{"compound": "bare (111) facet of bixbyite-structured Y2O3", "system": "ligand transfer O* + SOCl2 → O-SOCl* + Cl*, which hands Cl to a top Y atom (originally bonded to 5 O), surface unit cell of 1.94 nm²", "method": "r²SCAN+rVV10", "remark": "not checked against measurements", "adsorption energy of the unreacted molecule (negative = exothermic) [eV]": -1.35, "E(product) − E(separated reactants) [eV]": -2.01}
{"compound": "Ge(111):H (1 H per top Ge)", "system": "etch step (*Ge)GeF3 + HF(g) → *GeH + GeF4(g) (HF breaking the last Ge-Ge back bond; once the site has reacted with 2 HF), 1.25 nm² supercell", "method": "RPBE//r²SCAN+rVV10", "remark": "not checked against measurements", "adsorption energy of the pre-reaction complex (negative if exothermic) [eV]": -0.13, "reaction energy from separated reactants to separated products at the most favorable site found [eV]": -0.22}
{"compound": "SrF2 (111)", "system": "ligand transfer F* + Al(CH3)3 → CH3* + AlF(CH3)2, which hands CH3 to a top Sr atom (originally bonded to 7 F), surface unit cell of 1.29 nm²", "method": "rev-vdW-DF2//r²SCAN+rVV10", "remark": "not checked against measurements", "adsorption energy of the unreacted molecule (negative = exothermic) [eV]": -1.47}
{"compound": "hydroxylated m-ZrO2(001) (7.5 bridging OH nm⁻²)", "system": "reaction O-H* + AlEt3 → O-AlEt2* + C2H6 (first ligand exchange), surface cell area 1.07 nm²", "method": "HSE06-D3(BJ)//r²SCAN+rVV10", "remark": "not checked against measurements", "precursor-state adsorption energy before reaction (negative = bound) [eV]": -2.05, "reaction energy from separated reactants to separated products [eV]": -2.58, "reaction energy at the most stable site found, from separated reactants to separated products [eV]": -3.51, "ΔE_rxn from the separated reactants to the adsorbed products, prior to desorption [eV]": -2.95, "product desorption energy [eV]": 0.37}
{"compound": "otherwise H-covered 4H-SiC(000-1) with bilayer steps", "system": "reaction NH3(g) → NH2* + H* (dissociative adsorption) at two neighbouring atoms of a step's edge (bare Si and bare Si), 2.62 nm² cell", "method": "RPBE//r²SCAN+rVV10", "remark": "not checked against measurements; a structure isn't fully relaxed; its electronic state is in doubt", "precursor-state adsorption energy before reaction (negative = bound) [eV]": -0.62, "energy of the product relative to the separated reactants [eV]": -2.78}
{"compound": "hydrogen-passivated silicon (110) surface outside the reaction site", "system": "reaction Si3H8(g) → Si2H5* + SiH3* (dissociative adsorption) at two top atoms that surface each other across a trough (bare Si and bare Si), surface cell area 1.25 nm²", "method": "r²SCAN+rVV10", "remark": "not checked against measurements", "precursor-state adsorption energy before reaction (negative = bound) [eV]": -0.35, "energy of the product relative to the separated reactants [eV]": -2.51}
{"compound": "amorphous SiO2 slab terminated with OH at an areal density of 4.1 nm⁻²", "system": "etch step (*O)3SiF + CF4(g) → (*O)2SiF2 + *OCF3 (CF4 breaking the Si-O back bond), 1.45 nm² slab cell, reaction at the Si with starting bonds of 1.56 Å to F and 1.61, 1.62 and 1.63 Å to O, of which the 1.63 Å one is cleaved", "method": "HSE06-D3(BJ)//r²SCAN+rVV10 with a CCSD(T) cluster correction", "remark": "not checked against measurements; one patch of a glass that a learned potential made; one site of one small amorphous model; the surface is metastable, as it has a lower form", "adsorption energy of the pre-reaction complex (negative if exothermic) [eV]": -0.51, "E(product) − E(separated reactants) [eV]": -1.65}
{"compound": "AlN(10-10), with one NH2 on each top Al and one H on each top N", "system": "reaction N-AlMe(OiPr)* + H → N-AlMe* + iPrOH (ligand's removal by a hydrogen atom; following N-H* + AlMe2(OiPr) → N-AlMe(OiPr)* + CH4; the grafted Al is bonded to one N and one NH2 of the surface), 0.93 nm² cell", "method": "RPBE//r²SCAN+rVV10", "remark": "not checked against measurements", "precursor-state adsorption energy before reaction (negative = bound) [eV]": -0.03, "reaction energy from separated reactants to separated products [eV]": -0.37, "ΔE_rxn from the separated reactants to the adsorbed products, prior to desorption [eV]": 0.25, "product desorption energy [eV]": -0.62}
{"compound": "bare GaN(10-10) surface", "system": "reaction N2H4(g) → N2H3* + H* (dissociative adsorption; N2H3 goes to the Ga atom and H to the N atom) at two bonded surface atoms (bare Ga and bare N), surface cell area 1.32 nm²", "method": "r²SCAN+rVV10", "remark": "not checked against measurements", "precursor-state adsorption energy before reaction (negative = bound) [eV]": -2.18, "energy of the product relative to the separated reactants [eV]": -3.15}
{"compound": "fluorinated alpha-Al2O3(0001), 15.3 F/nm²", "system": "ligand transfer F* + AlCl(CH3)2 → Cl* + AlF(CH3)2, which hands Cl to a top Al atom (originally bonded to 3 O and 3 F), surface unit cell of 1.37 nm²", "method": "r²SCAN+rVV10", "remark": "not checked against measurements", "adsorption energy of the unreacted molecule (negative = exothermic) [eV]": -0.40, "overall reaction energy for the lowest-energy surface structure found, separated reactants to separated products [eV]": 0.93}
{"compound": "amorphous Si3N4 surface terminated with 4.3 NH2 and 4.3 NH per nm²", "system": "etch step (*N)SiF3 + HCl(g) → *NH + SiClF3(g) (HCl breaking the last Si-N back bond; once the site has reacted with 2 HF), initial coordination shell of the reacting Si: 3 F at 1.58, 1.58 and 1.58 Å plus 1 N at 1.67 Å, scissile bond 1.67 Å, supercell area 1.16 nm²", "method": "RPBE//r²SCAN+rVV10", "remark": "not checked against measurements; one patch of a glass that a learned potential made; one site of one small amorphous model; the surface is metastable, as it has a lower form", "adsorption energy of the pre-reaction complex (negative if exothermic) [eV]": 0.05}
{"compound": "clean Si(001)-2x1", "system": "reaction SnH4(g) → SnH3* + H* (dissociative adsorption; SnH3 goes to the Ge atom and H to the Si atom) at neighbouring atoms of two dimers in one row (bare Si and bare Ge), surface cell area 2.36 nm²", "method": "HSE06-D3(BJ)//r²SCAN+rVV10", "remark": "not checked against measurements", "precursor-state adsorption energy before reaction (negative = bound) [eV]": -0.78, "energy of the product relative to the separated reactants [eV]": -2.13}
{"compound": "fluorinated hexagonal wurtzite (P6_3mc) ZnO(10-10) with 11.9 F/nm²", "system": "ligand transfer F* + Hhfac → hfac* + HF, which hands hfac to a top Zn atom (originally bonded to 4 F and 1 O), surface unit cell of 1.34 nm²", "method": "HSE06-D3(BJ)//r²SCAN+rVV10", "remark": "not checked against measurements; the surface is metastable, as it has a lower form", "adsorption energy of the unreacted molecule (negative = exothermic) [eV]": -0.69, "reaction energy from the separated reactants to the separated products [eV]": -0.26, "ΔE_rxn (separated reactants → adsorbed products, before desorption) [eV]": -0.51, "E_des of the gaseous product [eV]": 0.25}
{"compound": "MgF2(110)", "system": "ligand transfer F* + HCl → Cl* + HF, which hands Cl to a top Mg atom (originally bonded to 5 F), 1.58 nm² cell", "method": "HSE06-D3(BJ)//r²SCAN+rVV10", "remark": "not checked against measurements", "adsorption energy of the unreacted molecule (negative = exothermic) [eV]": -0.84}
{"compound": "diamond(111), with one H on each top C atom", "system": "reaction C-H* + SiMe3(NMe2) → C-SiMe3* + HNMe2 (ligand exchange on a hydrogen-ended surface), surface cell area 0.88 nm²", "method": "rev-vdW-DF2//r²SCAN+rVV10", "remark": "not checked against measurements", "precursor-state adsorption energy before reaction (negative = bound) [eV]": -0.44, "reaction energy from separated reactants to separated products [eV]": 1.44, "ΔE_rxn from the separated reactants to the adsorbed products, prior to desorption [eV]": 1.08, "product desorption energy [eV]": 0.35}
{"compound": "(01-12) face of α-AlF3 after addition of one AlF3 formula unit", "system": "ligand transfer F* + HCl → Cl* + HF, which hands Cl to the added Al atom (originally bonded to 5 F), surface unit cell of 1.92 nm²", "method": "RPBE//r²SCAN+rVV10", "remark": "not checked against measurements", "adsorption energy of the unreacted molecule (negative = exothermic) [eV]": -0.35, "reaction energy from the separated reactants to the separated products [eV]": 0.30, "ΔE_rxn (separated reactants → adsorbed products, before desorption) [eV]": 0.27, "E_des of the gaseous product [eV]": 0.03}
{"compound": "clean platinum (111) surface", "system": "reaction RuO4 → RuO3* + O* (dissociative adsorption), surface cell area 1.07 nm²", "method": "rev-vdW-DF2//r²SCAN+rVV10", "remark": "not checked against measurements; a structure isn't fully relaxed; its electronic state is in doubt", "precursor-state adsorption energy before reaction (negative = bound) [eV]": -1.77}
{"compound": "bare InP(110) surface", "system": "reaction Mg(C5H5)2(g) → MgC5H5* + C5H5* (dissociative adsorption; MgC5H5 goes to the P atom and C5H5 to the In atom) at two bonded surface atoms (bare In and bare P), surface cell area 1.47 nm²", "method": "HSE06-D3(BJ)//r²SCAN+rVV10", "remark": "not checked against measurements", "precursor-state adsorption energy before reaction (negative = bound) [eV]": -1.47, "energy of the product relative to the separated reactants [eV]": -1.14}